Calculated properties

* TiClI3 (P6_3mc), at 6 GPa: optB88-vdW computed band gap 1.13 eV